At the GGA-PBEsol level, orthorhombic PbNa2I4 in Cmmm, no. 65 ((001) plane strained biaxially by -2.4%) shows a lowest optical-branch frequency at the BZ center (negative for an imaginary mode) of 29.00 1/cm, a direction-averaged optical dielectric constant of 4.604 and a n_avg (long-wavelength limit, mean over directions) of 2.146.
At the GGA-PBEsol level, tetragonal MnBaGe in P4/nmm, no. 129 (external pressure of 1 GPa) shows a lowest optical-branch frequency at the BZ center (negative for an imaginary mode) of 61.72 1/cm.
According to r²SCAN, orthorhombic CaMgO2 in Pmmn, no. 59 has a lowest optical-branch frequency at the BZ center (negative for an imaginary mode) of 82.52 1/cm.
According to GGA-PBEsol, orthorhombic ordered Hf0.5Zr0.5O2 in Pmn21, no. 31 (ε_[100] = +3%, uniaxial) has a lowest optical-branch frequency at the BZ center (negative for an imaginary mode) of 80.42 1/cm, a direction-averaged optical dielectric constant of 6.027 and a n_avg (long-wavelength limit, mean over directions) of 2.455.
At the HSE level, tetragonal Al3Ni2Mn in P4/mmm, no. 123 (remark: doubtful) shows a lowest optical-branch frequency at the BZ center (negative for an imaginary mode) of 136.0 1/cm.
According to MACE-MPA-0 (machine-learned potential), monoclinic Cd8S6TeSe in Pm, no. 6 has a lowest optical-branch frequency at the BZ center (negative for an imaginary mode) of 35.38 1/cm.
According to r²SCAN, cubic BiNiLa in F-43m, no. 216 (+2.4% shear, axes [001] and [110]) has a lowest optical-branch frequency at the BZ center (negative for an imaginary mode) of 99.66 1/cm.
At the SevenNet-0 (machine-learned potential) level, tetragonal Cu2PtMn in I4/mmm, no. 139 shows a lowest optical-branch frequency at the BZ center (negative for an imaginary mode) of 92.54 1/cm.
According to GGA-PBEsol, tetragonal ordered Sc0.5Al0.5N in I41/amd, no. 141 (external pressure of 8 GPa) has a lowest optical-branch frequency at the BZ center (negative for an imaginary mode) of 210.8 1/cm.
According to HSE, rhombohedral AlAgRu4Mo2 in R-3m, no. 166 (ε_[0001] = -3.6%, uniaxial) has a lowest optical-branch frequency at the BZ center (negative for an imaginary mode) of 128.9 1/cm.
At the MACE-MPA-0 (machine-learned potential) level, TiNiCuAl in F-43m (+1% biaxial strain in the (001) plane) shows a lowest optical-branch frequency at the BZ center (negative for an imaginary mode) of 114.9 1/cm.
According to MACE-MPA-0 (machine-learned potential), cubic Zn3CuTe4 in P-43m, no. 215 ((110) plane strained biaxially by +1%) has a lowest optical-branch frequency at the BZ center (negative for an imaginary mode) of 51.54 1/cm.
According to GGA-PBEsol, tetragonal Ni2RhLu3 in P4/mmm, no. 123 has a lowest optical-branch frequency at the BZ center (negative for an imaginary mode) of 59.53 1/cm.
At the PET-MAD-S 1.6 (machine-learned potential) level, zinc blende AlSb ((001)-plane biaxial strain: -3.6%, cell clamped out of plane) shows a lowest optical-branch frequency at the BZ center (negative for an imaginary mode) of 331.1 1/cm.
According to PET-OMat-S (machine-learned potential), rhombohedral Cd4MgSe2Te3 in R3m, no. 160 (external pressure of 2 GPa) has a lowest optical-branch frequency at the BZ center (negative for an imaginary mode) of 18.49 1/cm.
At the HSE level, hexagonal Cu3C in P6322, no. 182 shows a lowest optical-branch frequency at the BZ center (negative for an imaginary mode) of 56.62 1/cm.
According to MACE-MPA-0 (machine-learned potential), La6BiSe12 in R-3 has a lowest optical-branch frequency at the BZ center (negative for an imaginary mode) of -65.81 1/cm.
At the r2SCAN+D3(BJ) level, Mg5SeTe4 in I-4m2 (on the lattice of Mg5STe4) shows a lowest optical-branch frequency at the BZ center (negative for an imaginary mode) of 39.70 1/cm, a direction-averaged optical dielectric constant of 4.891, a n_avg (long-wavelength limit, mean over directions) of 2.212 and a n_e − n_o of 0.001.
At the GGA-PBEsol level, ZrPdNiGe in F-43m shows a lowest optical-branch frequency at the BZ center (negative for an imaginary mode) of 72.28 1/cm.
According to HISS, YCoAl2 in Cmcm (+1.5% uniaxial strain along [100]) has a lowest optical-branch frequency at the BZ center (negative for an imaginary mode) of 116.5 1/cm.
At the DFT-LDA level, tetragonal ordered Cd0.5Mg0.5S in P4/mmm, no. 123 shows a lowest optical-branch frequency at the BZ center (negative for an imaginary mode) of 77.89 1/cm.
According to GGA-PBEsol, Au3In in Pmmn (-2% uniaxial strain along [001]) has a lowest optical-branch frequency at the BZ center (negative for an imaginary mode) of 50.58 1/cm.
At the SevenNet-l3i5 (machine-learned potential) level, Sr2PtH4 in I4/mmm (-1% biaxial strain in the (001) plane) shows a lowest optical-branch frequency at the BZ center (negative for an imaginary mode) of 68.46 1/cm.
According to HSE06+D3, monoclinic ordered Hf0.5Zr0.5S2 in P2/m, no. 10 (ε_[010] = -2%, uniaxial) has a lowest optical-branch frequency at the BZ center (negative for an imaginary mode) of 14.64 1/cm.